Simulation summary

With HSE06-D3(BJ), we obtain for the band of the O-H stretch of weakly hydrogen-bonded OH bonded to Si (one mode per cell) on SiO2 (amorphous, surface OH: 4.1 nm⁻²) (in-plane cell area of 1.5 nm²) (remark: one small patch, and a learned potential made the glass) an avg. bond length (stretching bonds) of 0.961 Å.
With ωB97M-V//ωB97X-D3(BJ), we obtain for the gas-phase dissociative ionization e⁻ + SiF2(NH2)2 → SiF(NH2)2⁺ + F + 2 e⁻ (remark: not checked against measurements) a thermochemical threshold at 0 K of 13.32 eV.
With HSE06 on r²SCAN+rVV10 geometries, we obtain for wurtzite Al0.75Sc0.25N alloyed with Ga at 33.3% of the cation sites (unstressed, one Al20Ga16Sc12N48 SQS, uniform polarity inversion across the flat-layer hexagonal state) (remark: not checked against measurements) a polarisation switching barrier of 205.4 meV per formula unit.
Calculations on layered hexagonal (held flat) AlN with Gd on 16.7% of the cation sites (clamped to the wurtzite phase's (0001) plane at -1% biaxial strain, one quasi-random Al40Gd8N48 cell) with r²SCAN+rVV10 yield an average Bader charge of Al of 2.50 e, an average Bader charge of Gd of 1.86 e and an average Bader charge of N of -2.40 e.
Calculations on the gas-phase electron-impact dissociative ionization Te(SiH3) + e⁻ → SiH3⁺ + Te + 2e⁻ with r²SCAN-D4//ωB97X-D3(BJ) (remark: not checked against measurements) yield a thermochemical threshold at 0 K of 10.95 eV.
Calculations on the etch step (*Ge)Ge(OH)3 + H2O(g) + H2O(g) → *GeH + Ge(OH)4(g) + H2O(g) (H2O breaking the last Ge-Ge back bond, with a second H2O as the proton's relay; once the site has reacted with 2 H2O) on Si0.5Ge0.5(100)-(2×1), with one H on each dimer atom (1.22 nm² cell) with transition-state theory on ωB97M-V//r²SCAN+rVV10 with a CCSD(T) cluster correction (remark: r2SCAN+rVV10 missed its lab check on barriers; a higher saddle may lie on the way; a lower path may exist; one random arrangement of the alloy) yield a log10 of the rate coefficient in s⁻¹ for crossing the activation barrier from the adsorbed state, 25 °C of -22.3, a log10 of the rate coefficient in s⁻¹ for crossing the activation barrier from the adsorbed state, 250 °C of -7.8 and a log10 of the rate coefficient in s⁻¹ for crossing the activation barrier from the adsorbed state, 600 °C of -0.1.
Calculations on Si substituting for Ni and paired with an Ni self-interstitial in Ni3Si (space group Pm-3m, cubic) (most stable configuration found) with r²SCAN + dilute-defect thermodynamics (remark: not checked against measurements; uses lower magnetic states in which it wasn't relaxed) yield an apparent activation energy of defect formation at 300 °C in the perfectly stoichiometric compound of 4.12 eV, an effective formation energy at 300 °C with 0.2 at.% excess Ni of 4.87 eV and an effective formation energy at 300 °C with 0.2 at.% excess Si of 3.38 eV.
Calculations on N on O's site next to N on O's site in InGaZnO4 (space group P2/m) (Ga and Zn ordered in rows, charge +2, C1 symmetry) with HSE06 at r²SCAN's lattice (remark: the ground state's spin is unsure) yield a length of the defect's N-N bond of 1.281 Å.
With transition-state theory on r²SCAN+rVV10, we obtain for the reaction SiH3(NiPr2) → SiH2(NiPr2)* + H* (SiH3(NiPr2) = (diisopropylamino)silane) at a full inhibitor layer of aniline (bound by aniline → C6H6N* + ½ H2; 1.9 per nm²), less one molecule per cell, on bare Ru(0001) (1.57 nm² cell, gas at 10 Pa) (remark: not checked against measurements; an upper limit; with estimated vibrations) a log10 of the reaction probability per surface collision at 250 °C of 0.0.
Calculations on the reaction Cl* + Ge2H6 → H* + GeH2(GeH3)Cl on Si(100) (2×1) reconstructed surface with every dimer atom capped by one Cl (A = 1.18 nm² per cell) with r²SCAN+rVV10 (remark: this method missed its lab check on barriers) yield an ETS − EIS, with the adsorbed state as initial state (IS) of 1.57 eV and a TS energy relative to separated reactants of 1.33 eV.
With rev-vdW-DF2, we obtain for an adlayer of CoCp on Co(0001) (0.85 nm² cell) (remark: not checked against measurements; lies above a mixture of thinner and denser layers in rev-vdW-DF2) an adsorbate formation energy averaged over the layer, 2.4 nm⁻², with chemical potentials set by Co(s), CH4(g) and H2(g) of 5.29 eV.
With optB86b-vdW on r²SCAN geometries, we obtain for the Co_W defect in WSi2 (space group I4/mmm, tetragonal) a magnetic moment on the Co atom of 0.62 μB.